Simulation summary

GGA-PBEsol gives Nb substituting for Ti (Nb_Ti) (next to 2 Al, 12 Co and 2 Ti) in Ti2TaCo8Al (Pmm2, No. 25) (sublattice concentration 1/4) a ΔE_sub of 0.38 eV.
DFT-LDA gives a (11-20) slab of Ga2Al2NP3 (R3m, No. 160) (d_slab = 3.7 Å) a CBM depth below vacuum of 3.69 eV.
HSE predicts that LaRuFeSi2 (I-4m2, No. 119) has a near-Fermi-level density of states (DOS, window half-width ≈ 0.2 eV) of 0.324 states/eV per atom.
GGA-PBEsol predicts that a (010) slab of TeSe (P2_12_12_1, No. 19) (d_slab = 9.9 Å) has a near-Fermi-level density of states (DOS, window half-width ≈ 0.2 eV) of 0.296 states/eV per atom.
HSE gives a (001) slab of AgCu (P4/nmm, No. 129) (d_slab = 14.0 Å) a computed bandgap energy of 0.00 eV.
r²SCAN predicts that a (10-10) slab of Ag5Al (P-62m, No. 189) (d_slab = 12.8 Å) has a work function φ of 4.20 eV.
HISS gives a (010) slab of Pb3S2Te (C2/c, No. 15) (d_slab = 13.0 Å) a computed minimum direct band gap of 1.629 eV.
WC gives Hf substituting for Zr (Hf_Zr) (12-fold site) in Zr3Cu4Si4 (C2/m, No. 12) (sublattice concentration 1/9) a near-Fermi-level density of states (DOS, window half-width ≈ 0.4 eV) of 0.420 states/eV per atom.
HSE predicts that a (100) slab of α-vanadium pentoxide (d_slab = 7.1 Å) has a CBM depth below vacuum of 5.12 eV. Experiment gives V2O5 (Pmmn) an electron affinity of 6.46 eV.
GGA-PBEsol predicts that Na substituting for Sr (Na_Sr) in layered perovskite distrontium ruthenate (I4/mmm, No. 139) (sublattice concentration 1/10) has a ΔE_sub of 2.91 eV.
SOGGA11 predicts that neutral antisite P on the In sublattice (P_In) (site 1 of 3) in ordered In0.875Ga0.125P (Fmm2, No. 42) (32 atoms per supercell) (remark: doubtful) has a cell spin magnetic moment of 0.309 μB and a maximum local spin moment of 0.040 μB.
SevenNet-0+D3(BJ) (machine-learned potential) predicts that Sr2TiPtO6 (I4/m) has a formation energy of -2.46 eV atom⁻¹.
r²SCAN predicts that Al5InAs6 (P31m, No. 157) has an effective mass of electrons of 0.47 m0.
DFT-LDA gives an atomically thin sheet of PbSnS2 (P2_1/c, No. 14) (thickness of 2 layers) a CBM depth below vacuum of 3.48 eV.
Stillinger-Weber (force field) gives Cd2Zn4STe5 (Cm, No. 8) an atomic volume of 28.6 Å^3/atom.
GGA-PBEsol gives YCuP (I4_1md, No. 109) a formation energy of -1.10 eV atom⁻¹.
HSE gives tetragonal zircon bismuth vanadate an a-axis length of 7.310 Å and a unit-cell parameter c of 6.410 Å. When BiVO4 (I41/amd) is measured, a = 7.303 Å (dreyerite, zircon type, single crystal, X-ray diffraction).
GGA-PBEsol predicts that the (001) surface of RbHgBr3 (C2/m) (20.4 Å film) has a computed minimum direct band gap of 2.273 eV.
MACE-MPA-0+D3(BJ) (machine-learned potential) predicts that K3Cl2I (P-3m1, No. 164) has a shear modulus (VRH average) of 8.30 GPa, a VRH-averaged elastic modulus E of 21.45 GPa, a C11 of 29.06 GPa, a C12 of 11.88 GPa, a C13 of 13.27 GPa and a C33 of 21.03 GPa.
DFT-LDA predicts that an atomically thin sheet of Mg2Ga2S5 (P-3m1, No. 164) (1-layer) has a hole conductivity effective mass (directional harmonic mean) of 0.547 m0.
r²SCAN predicts that Ru3Co4Rh (Pmm2, No. 25) has an average distance from Co to its 12 nearest neighbors of 2.583 Å.
r²SCAN predicts that In substituting for Ge (In_Ge) (site 3 of 10) in Ge10Si5C (Pm, No. 6) (sublattice concentration 1/20) has an a-axis length of 6.699 Å, a unit cell dimension b of 3.833 Å, a unit-cell parameter c of 12.86 Å, a mean dopant–nearest-neighbour distance of 2.224 Å and a lattice volume change on a per-atom basis of 1.469 %.
DFT-LDA predicts that Pb4SnZnTe6 (P1, No. 1) has a computed maximum bandgap in the neighbourhood of the Fermi energy of 0.206 eV and a computed energy separation between the highest filled and lowest empty states of 0.206 eV.
PET-OMAD-S (machine-learned potential) gives stannite-type Zn2CuGaSe4 a C44 of 38.75 GPa, a polycrystalline Poisson's ratio ν (Hill average) of 0.311, a longitudinal wave speed c_L in a polycrystal of 4.308 km s⁻¹, a transverse sound velocity v_t of the polycrystalline aggregate of 2.256 km s⁻¹ and a Debye temperature from elastic constants of 268.5 K.